DFT results

low-cristobalite SiO₂(101) (single-silanol coverage: 4.9 nm⁻²), band of the O-H stretch of weakly hydrogen-bonded OH bonded to Si (the higher in wavenumber of 2 such; one mode per cell) at the reacting site after the step Zn-O-H* + HfCl4 → Zn-O-HfCl3* + HCl (earlier: ZnMe2 binds at O-H and loses Me as CH4, then H2O replaces the grafted group's Me with OH, releasing CH4), cell area 1.6 nm² by r2SCAN+rVV10 (remark: not checked against measurements; the product may have lower forms) → per-cell infrared absorption intensity for light polarized normal to the surface 5.8 km/mol
bare tungsten (110) substrate, band of the symmetric C-H stretch of CH3 bonded to Si (one mode per cell) at the reacting site after the step SiMe3(NMe2) → SiMe3* + NMe2*, cell area 1.1 nm² by DFT-PBEsol (remark: not checked against measurements; the product may have lower forms) → per-cell infrared absorption intensity for light polarized normal to the surface 6.0 km/mol
H–Si(100)(2×1) with one Si–H bond per dimer atom, band of the symmetric C-H stretch of CH3 bonded to C (mixed with the antisymmetric C-H stretch of CH3 bonded to O; 2 modes per cell) at the reacting site after the step Si-H* + Hf(MeCp)2Me(OMe) → Si-Hf(MeCp)2(OMe)* + CH4, cell area 1.2 nm² by r2SCAN+rVV10 (remark: not checked against measurements; the product may have lower forms) → per-cell infrared absorption intensity for light polarized normal to the surface 30 km/mol
β-Si3N4(0001) with 6.0 NH2 and 6.0 NH per nm², band of the antisymmetric Si-N stretch of NH bonded to two Si (one mode per cell) at the reacting site after the step N-H* + SiHCl3 → N-SiHCl2* + HCl, 1.5 nm² cell by DFT-PBEsol (remark: not checked against measurements; the product may have lower forms; rough, from few k-points) → infrared band strength per cell, summed over the two in-plane axes 120 km/mol
bare iridium (111) substrate, band of the C-H stretch of CH3 bonded to O (the 2nd highest in wavenumber of 3 such; one mode per cell) at the reacting site before the step OMe* + H* → MeOH (earlier: MeOH dissociates at a bond to H), cell area 1.0 nm² by DFT-PBEsol (remark: not checked against measurements) → per-cell infrared absorption intensity for light polarized normal to the surface 6.6 km/mol
Ge(100)-(2×1), with one H on each dimer atom, band of the bend of GeH bonded to three Ge (2 modes per cell) at the reacting site before the step Ge-H* + Hf(NEtMe)4 → Ge-NEtMe* + HfH(NEtMe)3, 1.3 nm² cell by rev-vdW-DF2 (remark: not checked against measurements) → per-cell infrared absorption intensity for light polarized normal to the surface 0.3 km/mol
p(2×2)-O on Ru(0001) at a quarter monolayer in hcp hollows, band of the Ru-F stretch of F bonded to Ru and W (mixed with the skeletal bend at W bonded to five F and O; 2 modes per cell) at the reacting site after the step WF6 → WF5* + F*, cell area 1.0 nm² by DFT-PBEsol (remark: not checked against measurements; the product may have lower forms) → per-cell infrared absorption intensity for light polarized normal to the surface 1.5 km/mol
amorphous InGaZnO₄ with a surface OH density of 6.9 nm⁻², band of the O-H stretch of weakly hydrogen-bonded OH bonded to Ga (one mode per cell) at the reacting site before the step O-H* + SiH3(NiPr2) → O-SiH3* + HNiPr2, cell area 1.2 nm² by DFT-PBEsol (remark: not checked against measurements; one small patch, and a learned potential made the glass; rough, from few k-points) → infrared band strength per cell, summed over the two in-plane axes 420 km/mol
aminated monoclinic HfO₂(001) with surface densities of 3.8 bridging NH₂/nm² and 3.8 bridging OH/nm², band of the scissor of NH2 bonded to two Hf (one mode per cell) at the reacting site after the step N-H* + MoO2Cl2 → N-MoO2Cl* + HCl, cell area 1.1 nm² by rev-vdW-DF2 (remark: not checked against measurements; the product may have lower forms) → per-cell infrared absorption intensity for light polarized normal to the surface 11 km/mol
hydroxylated hexagonal La2O3(0001), with 10.0 OH per nm², band of the antisymmetric La-O stretch of O bonded to three La and Mo (mixed with the bend of OH bonded to three La; skeletal bend at Mo bonded to Cl and four O; one mode per cell) at the reacting site after the step O-H* + MoO2Cl2 → O-MoO2Cl* + HCl, 1.2 nm² cell by DFT-PBEsol (remark: not checked against measurements; one of several forms of this termination; the product may have lower forms; less sure, as it couples to atoms that were held; rough, from few k-points) → infrared band strength per cell, summed over the two in-plane axes 89 km/mol
bare Mo(110), band of the bend of CH bonded to two C and two Mo (mixed with the bend of CH bonded to two C and Mo; skeletal bend at CH bonded to two C and two Mo; the highest in wavenumber of 3 such; one mode per cell) at the reacting site after the step aniline → NHPh* + H* (aniline dissociates at a bond to H), 1.1 nm² cell by rev-vdW-DF2 (remark: not checked against measurements; the product may have lower forms) → per-cell infrared absorption intensity for light polarized normal to the surface 0.6 km/mol
clean Si₀.₂₅Ge₀.₇₅(001)(2×1), band of the scissor of PH2 bonded to Si (one mode per cell) at the reacting site after the step PH3(g) → PH2* + H* (at the two atoms of one dimer (bare Si and bare Si)), cell area 2.5 nm² by DFT-PBEsol (remark: not checked against measurements; the product may have lower forms) → per-cell infrared absorption intensity for light polarized normal to the surface 2.2 km/mol